Computed values

gas-phase electron-impact dissociative ionization e + SiHFBrI → SiFBrI⁺ + H + 2e | ωB97M-V//ωB97X-D3(BJ) (remark: not checked against measurements) | minimum energy thermochemically required for the reaction at 0 K 11.49 eV
the gas-phase dissociative ionization e⁻ + Co(iPr-amd) → Co⁺ + iPr-amd + 2 e⁻, iPr-amd: N,N'-diisopropylacetamidinato | PBE0-D3(BJ)//ωB97X-D3(BJ) (remark: not checked against measurements) | minimum energy thermochemically required for the reaction at 0 K 10.62 eV
the gas-phase ion-pair formation e⁻ + GeF2Br2 → GeF2Br⁺ + Br⁻ + e⁻ | PBE0-D3(BJ)//ωB97X-D3(BJ) (remark: not checked against measurements) | minimum energy thermochemically required for the reaction at 0 K 9.19 eV
the gas-phase dissociative ionization e⁻ + Si(iPr)Cl2 → Si(iPr)Cl + Cl⁺ + 2 e⁻ | PBE0-D3(BJ)//ωB97X-D3(BJ) (remark: not checked against measurements) | minimum energy thermochemically required for the reaction at 0 K 16.57 eV
reaction WF5Cl(g) + e⁻ → WF4Cl⁻(g) + F(g) | B2GP-PLYP-D3(BJ)//ωB97X-D3(BJ) (remark: not checked against measurements) | minimum energy thermochemically required for the reaction at 0 K 2.17 eV
reaction HfClBr2(g) + e⁻ → HfClBr⁻(g) + Br(g) | CCSD(T)//ωB97X-D3(BJ) (remark: not checked against measurements) | minimum energy thermochemically required for the reaction at 0 K 3.02 eV
the gas-phase ion-pair formation e⁻ + TiClBr → TiCl⁺ + Br⁻ + e⁻ | CCSD(T)//ωB97X-D3(BJ) (remark: not checked against measurements) | minimum energy thermochemically required for the reaction at 0 K 8.23 eV
electron-attachment-induced PH3 loss from gas-phase SnH2(PH3) giving SnH2⁻ | PBE0-D3(BJ)//ωB97X-D3(BJ) (remark: not checked against measurements) | minimum energy thermochemically required for the reaction at 0 K -0.51 eV
gas-phase ion-pair formation e⁻ + Ta(O)Me → TaMe⁺ + O⁻ + e⁻ | B2GP-PLYP-D3(BJ)//ωB97X-D3(BJ) (remark: not checked against measurements) | minimum energy thermochemically required for the reaction at 0 K 13.63 eV
process AsF(g) + e⁻ → As(g) + F⁺(g) + 2e⁻ | ωB97M-V//ωB97X-D3(BJ) (remark: not checked against measurements) | minimum energy thermochemically required for the reaction at 0 K 21.66 eV
the gas-phase dissociative electron attachment e⁻ + Zr(NH2)2(NMe2)2 → Zr(NH2)2(NMe2) + NMe2⁻ | r²SCAN-D4//ωB97X-D3(BJ) (remark: not checked against measurements) | minimum energy thermochemically required for the reaction at 0 K 3.06 eV
the gas-phase dissociative electron attachment e⁻ + C2F5CN → CF3CFCN⁻ + F, parent molecule: pentafluoropropionitrile | ωB97M-V//ωB97X-D3(BJ) (remark: not checked against measurements) | minimum energy thermochemically required for the reaction at 0 K 1.87 eV